formula	symmetry	system	functional	result
Janus SnSeS	P3m1	Sb on Sn's site, in the growth that favours it most	r²SCAN+rVV10 with HSE06 band edges	energy of formation for net charge +1 with the electron chemical potential at the VBM -0.47 eV
Zr2CaTeO8	Cmmm	antisite Ca on the Zr sublattice (Ca(Zr)), optimal growth conditions for forming the defect	r²SCAN with HSE06 band edges	energy of formation for net charge +1 with the electron chemical potential at the VBM 3.55 eV; energy of formation for net charge 0 with the electron chemical potential at the VBM 3.44 eV; energy of formation for net charge -1 with the electron chemical potential at the VBM 4.60 eV; energy of formation for net charge -2 with the electron chemical potential at the VBM 5.86 eV